Computed values

PET-OMat-S+D3(BJ) (machine-learned potential) predicts that Li2Sc2Te3Se in No. 160 (remark: doubtful: the cell and its end members may not have kept one structure) has a ΔE_mix vs. R3m LiScTe2 and R3m LiScSe2 of 4.585 meV atom⁻¹.